Compound  Method  Remark  Result
Ir(CH<sub>2</sub>CHCH<sub>2</sub>)* + O* -> Ir(CH<sub>2</sub>CCH<sub>2</sub>)* + OH* on Ir (111)  harmonic transition-state theory on rev-vdW-DF2  this method missed its lab check on barriers  200 °C forward rate constant per site at unit coverages, log10(k/s⁻¹) -4.5; 300 °C forward rate constant per site at unit coverages, log10(k/s⁻¹) -1.6; 400 °C forward rate constant per site at unit coverages, log10(k/s⁻¹) 0.5; log10 of the reverse rate constant in s⁻¹ at 300 °C, per site at unit coverages 4.2
elementary step CH<sub>3</sub>CCH<sub>2</sub>* → CH<sub>2</sub>CCH<sub>2</sub>* + H* at the Al/Ir-terminated (110) surface of IrAl  harmonic transition-state theory on optB88-vdW//rev-vdW-DF2  the same calculation in rev-vdW-DF2 missed its lab check on barriers  log10 of the forward rate constant in s⁻¹ at 200 °C 6.2; log10 of the forward rate constant in s⁻¹ at 300 °C 7.3; log10 of the forward rate constant in s⁻¹ at 400 °C 8.2; log10 of the reverse rate constant in s⁻¹ at 300 °C, per site at unit coverages 5.5